Calculated properties

the aqueous equilibrium [Ru(H2O)6]³⁺ + C5HF6O2⁻ ⇌ [Ru(C5HF6O2)(H2O)4]²⁺ + 2 H2O, ligand, in any protonation state: hexafluoroacetylacetonate
functional: PBE0-D3(BJ)/SMD//B3LYP-D4 with 12 explicit outer waters
remark: the same calculation in ωB97M-V/SMD missed its lab check; the method's mean absolute error on like measurements is 2.2 log units
log10 of the binding constant at 25 °C: 9.7

aqueous-phase ligand exchange [Ni(H2O)6]²⁺ + C7H5N2⁻ → [Ni(C7H5N2)(H2O)5]⁺ + H2O, ligand, in any protonation state: benzimidazole
functional: ωB97M-V/C-PCM//B3LYP-D4 with no outer waters
remark: the same calculation in ωB97M-V/SMD missed its lab check
log10 of the binding constant at 25 °C: 11.8

displacement of 2 H2O from aqueous [Ga(H2O)6]³⁺ by one H2P2O7²⁻ ion to form [Ga(H2P2O7)(H2O)4]⁺, ligand, in any protonation state: pyrophosphate
functional: ωB97M-V/C-PCM//B3LYP-D4 with no outer waters
remark: the same calculation in ωB97M-V/SMD missed its lab check
log10 of the binding constant at 25 °C: 33.3

aqueous complexation reaction Ni(NO3)(H2O)5⁺ + NO3⁻ = Ni(NO3)2(H2O)4⁰ + H2O, ligand, in any protonation state: nitrate
functional: PBE0-D3(BJ)/SMD//B3LYP-D4 with no outer waters
remark: the same calculation in ωB97M-V/SMD missed its lab check; the method's mean absolute error on like measurements is 8.8 log units
log10 of the binding constant at 25 °C: 0.0

aqueous complexation reaction [Ce(H2O)8]3+ + NH2OH = [Ce(NH2OH)(H2O)7]3+ + H2O, ligand, in any protonation state: hydroxylamine
functional: LC-ωPBE-D3(BJ)/SMD//B3LYP-D4 with no outer waters
remark: the same calculation in ωB97M-V/SMD missed its lab check; the method's mean absolute error on like measurements is 8.8 log units
log10 of the binding constant at 25 °C: 0.6

reaction [Mg(H2O)6]²⁺ + C6H5O7³⁻ ⇌ [Mg(C6H5O7)(H2O)3]⁻ + 3 H2O in aqueous solution, ligand, in any protonation state: citrate
functional: ωB97M-V/SMD//B3LYP-D4 with 12 explicit outer waters
remark: this method missed its lab check; the method's mean absolute error on like measurements is 1.8 log units
log10 of the binding constant at 25 °C: 11.2
standard Gibbs energy of reaction at 25 °C: -64.2 kJ/mol

aqueous complexation reaction [Fe(H2O)6]3+ + C5H5N = [Fe(C5H5N)(H2O)5]3+ + H2O, ligand, in any protonation state: pyridine
functional: LC-ωPBE-D3(BJ)/SMD//B3LYP-D4 with no outer waters
remark: the same calculation in ωB97M-V/SMD missed its lab check; the method's mean absolute error on like measurements is 8.8 log units
log10 of the binding constant at 25 °C: 4.6

aqueous equilibrium [Cu(H2O)4]⁺ + C10H12N2O8⁴⁻ ⇌ [Cu(C10H12N2O8)(H2O)]³⁻ + 3 H2O, ligand, in any protonation state: ethylenediaminetetraacetate
functional: LC-ωPBE-D3(BJ)/SMD//B3LYP-D4 with no outer waters
remark: the same calculation in ωB97M-V/SMD missed its lab check; the method's mean absolute error on like measurements is 8.8 log units
log10 of the binding constant at 25 °C: 24.7

the aqueous equilibrium [Ga(H2O)6]³⁺ + H2NSO3⁻ ⇌ [Ga(H2NSO3)(H2O)5]²⁺ + H2O, ligand, in any protonation state: sulfamate
functional: r²SCAN-D4/SMD//B3LYP-D4 with no outer waters
remark: the same calculation in ωB97M-V/SMD missed its lab check; the method's mean absolute error on like measurements is 8.8 log units
log10 of the binding constant at 25 °C: 5.1

aqueous complexation reaction [Al(H2O)6]3+ + CH4N2O = [Al(CH4N2O)(H2O)5]3+ + H2O, ligand, in any protonation state: urea
functional: ωB97M-V/SMD//B3LYP-D4 with 12 explicit outer waters plus a DLPNO-CCSD(T) correction found without them
remark: the same calculation in ωB97M-V/SMD missed its lab check; the method's mean absolute error on like measurements is 2.3 log units
log10 of the binding constant at 25 °C: 0.2

complexation reaction [TaF5(H2O)2] + F⁻ → [TaF6]⁻ + 2 H2O in water
functional: DLPNO-CCSD(T)/CBS//B3LYP-D4 plus ωB97M-V/SMD solvation with no outer waters
remark: the same calculation in ωB97M-V/SMD missed its lab check; the method's mean absolute error on like measurements is 9.5 log units
log10 of the binding constant at 25 °C: 32.1

aqueous complexation reaction [Bi(NH3)(H2O)7]3+ + NH3 = [Bi(NH3)2(H2O)6]3+ + H2O
functional: ωB97M-V/SMD//B3LYP-D4 with 12 explicit outer waters
remark: this method missed its lab check; the method's mean absolute error on like measurements is 1.8 log units
log10 of the binding constant at 25 °C: 2.5
standard Gibbs energy of reaction at 25 °C: -14.4 kJ/mol

aqueous-phase ligand exchange [In(H2PO4)(H2O)5]²⁺ + H2PO4⁻ → [In(H2PO4)2(H2O)4]⁺ + H2O, ligand, in any protonation state: phosphate
functional: PBE0-D3(BJ)/SMD//B3LYP-D4 with 12 explicit outer waters
remark: the same calculation in ωB97M-V/SMD missed its lab check; the method's mean absolute error on like measurements is 2.2 log units
log10 of the binding constant at 25 °C: 1.8

aqueous-phase ligand exchange [Ga(C2O4)(H2O)4]⁺ + C2O4²⁻ → [Ga(C2O4)2(H2O)2]⁻ + 2 H2O, ligand, in any protonation state: oxalate
functional: LC-ωPBE-D3(BJ)/SMD//B3LYP-D4 with no outer waters
remark: the same calculation in ωB97M-V/SMD missed its lab check; the method's mean absolute error on like measurements is 8.8 log units
log10 of the binding constant at 25 °C: 20.8

aqueous complexation reaction [Cr(H2O)6]3+ + NH2OH = [Cr(NH2OH)(H2O)5]3+ + H2O, ligand, in any protonation state: hydroxylamine
functional: PBE0-D3(BJ)/SMD//B3LYP-D4 with no outer waters
remark: the same calculation in ωB97M-V/SMD missed its lab check; the method's mean absolute error on like measurements is 8.8 log units
log10 of the binding constant at 25 °C: 8.0

[Pd(NH3)(H2O)3]²⁺(aq) + NH3(aq) ⇌ [Pd(NH3)2(H2O)2]²⁺(aq) + H2O
functional: LC-ωPBE-D3(BJ)/SMD//B3LYP-D4 with no outer waters
remark: the same calculation in ωB97M-V/SMD missed its lab check; the method's mean absolute error on like measurements is 8.8 log units
log10 of the binding constant at 25 °C: 14.2

reaction [Cu(H2O)6]²⁺ + HS⁻ ⇌ [Cu(HS)(H2O)4]⁺ + 2 H2O in aqueous solution, ligand, in any protonation state: sulfide
functional: PBE0-D3(BJ)/SMD//B3LYP-D4 with no outer waters
remark: the same calculation in ωB97M-V/SMD missed its lab check; the method's mean absolute error on like measurements is 8.8 log units
log10 of the binding constant at 25 °C: 18.0

aqueous-phase ligand exchange [Ru(C3H2O4)(H2O)4]⁺ + C3H2O4²⁻ → [Ru(C3H2O4)2(H2O)2]⁻ + 2 H2O, ligand, in any protonation state: malonate
functional: r²SCAN-D4/SMD//B3LYP-D4 with no outer waters
remark: the same calculation in ωB97M-V/SMD missed its lab check; the method's mean absolute error on like measurements is 8.8 log units
log10 of the binding constant at 25 °C: 22.7

reaction [Co(H2O)6]²⁺ + C3H6NO3⁻ ⇌ [Co(C3H6NO3)(H2O)4]⁺ + 2 H2O in aqueous solution, ligand, in any protonation state: L-serinate
functional: ωB97M-V/SMD//B3LYP-D4 with no outer waters
remark: this method missed its lab check; the method's mean absolute error on like measurements is 8.1 log units
log10 of the binding constant at 25 °C: 13.1
standard Gibbs energy of reaction at 25 °C: -74.7 kJ/mol

the aqueous equilibrium [Ca(H2O)9]²⁺ + C6H5O7³⁻ ⇌ [Ca(C6H5O7)(H2O)5]⁻ + 4 H2O, ligand, in any protonation state: citrate
functional: r²SCAN-D4/SMD//B3LYP-D4 with no outer waters
remark: the same calculation in ωB97M-V/SMD missed its lab check; the method's mean absolute error on like measurements is 8.8 log units
log10 of the binding constant at 25 °C: 16.8

aqueous complexation reaction [In(H2O)6]3+ + N2H4 = [In(N2H5)(OH)(H2O)4]3+ + H2O, ligand, in any protonation state: hydrazine
functional: r²SCAN-D4/SMD//B3LYP-D4 with no outer waters
remark: the same calculation in ωB97M-V/SMD missed its lab check; the method's mean absolute error on like measurements is 8.8 log units
log10 of the binding constant at 25 °C: 6.7

substitution of CH2N5⁻ for H2O in aqueous [Ga(H2O)6]³⁺ to form [Ga(CH3N5)(OH)(H2O)4]²⁺, ligand, in any protonation state: 5-aminotetrazolate
functional: ωB97M-V/SMD//B3LYP-D4 with 12 explicit outer waters
remark: this method missed its lab check; the method's mean absolute error on like measurements is 1.8 log units
log10 of the binding constant at 25 °C: 4.3
standard Gibbs energy of reaction at 25 °C: -24.5 kJ/mol

formation of the neutral complex [Ca(SO4)(H2O)5] from [Ca(H2O)8]²⁺ and SO4²⁻ with release of 3 H2O in aqueous solution, ligand, in any protonation state: sulfate
functional: PBE0-D3(BJ)/SMD//B3LYP-D4 with 12 explicit outer waters
remark: the same calculation in ωB97M-V/SMD missed its lab check; the method's mean absolute error on like measurements is 2.2 log units
log10 of the binding constant at 25 °C: 5.9

reaction [Ba(H2O)9]²⁺ + C6H5O7³⁻ ⇌ [Ba(C6H5O7)(H2O)5]⁻ + 4 H2O in aqueous solution, ligand, in any protonation state: citrate
functional: ωB97M-V/SMD//B3LYP-D4 with no outer waters
remark: this method missed its lab check; the method's mean absolute error on like measurements is 8.1 log units
log10 of the binding constant at 25 °C: 11.3
standard Gibbs energy of reaction at 25 °C: -64.7 kJ/mol

binding of F⁻ to [SiF4(H2O)2] in water to give [SiF5(H2O)]⁻ and H2O
functional: LC-ωPBE-D3(BJ)/SMD//B3LYP-D4 with no outer waters
remark: the same calculation in ωB97M-V/SMD missed its lab check; the method's mean absolute error on like measurements is 8.8 log units
log10 of the binding constant at 25 °C: 20.9

formation of the neutral complex [Co(C4H4O5)(H2O)3] from [Co(H2O)6]²⁺ and C4H4O5²⁻ with release of 3 H2O in aqueous solution, ligand, in any protonation state: L-malate
functional: LC-ωPBE-D3(BJ)/SMD//B3LYP-D4 with no outer waters
remark: the same calculation in ωB97M-V/SMD missed its lab check; the method's mean absolute error on like measurements is 8.8 log units
log10 of the binding constant at 25 °C: 14.8

substitution of Cl⁻ for H2O in [CoCl2(H2O)4]⁺ to form [CoCl3(H2O)3] in aqueous solution
functional: LC-ωPBE-D3(BJ)/SMD//B3LYP-D4 with no outer waters
remark: the same calculation in ωB97M-V/SMD missed its lab check; the method's mean absolute error on like measurements is 8.8 log units; a closed shell was kept, though an open one is lower
log10 of the binding constant at 25 °C: 10.2

aqueous complexation reaction [Co(NH3)(H2O)5]3+ + NH3 = [Co(NH3)2(H2O)4]3+ + H2O
functional: PBE0-D3(BJ)/SMD//B3LYP-D4 with 12 explicit outer waters
remark: the same calculation in ωB97M-V/SMD missed its lab check; the method's mean absolute error on like measurements is 2.2 log units
log10 of the binding constant at 25 °C: 8.8

the aqueous equilibrium [Cu(H2O)6]²⁺ + C2H8N2 ⇌ [Cu(C2H8N2)(H2O)3]²⁺ + 3 H2O, ligand, in any protonation state: ethylenediamine
functional: ωB97M-V/SMD//B3LYP-D4 with no outer waters
remark: this method missed its lab check; the method's mean absolute error on like measurements is 8.1 log units
log10 of the binding constant at 25 °C: 18.2
standard Gibbs energy of reaction at 25 °C: -103.6 kJ/mol

binding of Cl⁻ to [ZnCl2(H2O)2] in water to give [ZnCl3(H2O)]⁻ and H2O
functional: r²SCAN-D4/SMD//B3LYP-D4 with no outer waters
remark: the same calculation in ωB97M-V/SMD missed its lab check; the method's mean absolute error on like measurements is 8.8 log units
log10 of the binding constant at 25 °C: 8.8

the aqueous equilibrium [Hg(H2O)6]²⁺ + C3H2O4²⁻ ⇌ [Hg(C3H3O4)(OH)(H2O)2] + 3 H2O, ligand, in any protonation state: malonate
functional: PBE0-D3(BJ)/SMD//B3LYP-D4 with 12 explicit outer waters
remark: the same calculation in ωB97M-V/SMD missed its lab check; the method's mean absolute error on like measurements is 2.2 log units
log10 of the binding constant at 25 °C: 6.2

aqueous equilibrium [Ru(H2O)6]³⁺ + C2H4O7P2⁴⁻ ⇌ [Ru(C2H5O7P2)(OH)(H2O)3]⁻ + 2 H2O, ligand, in any protonation state: 1-hydroxyethane-1,1-diphosphonate
functional: ωB97M-V/SMD//B3LYP-D4 with no outer waters
remark: this method missed its lab check; the method's mean absolute error on like measurements is 8.1 log units
log10 of the binding constant at 25 °C: 53.1
standard Gibbs energy of reaction at 25 °C: -303.2 kJ/mol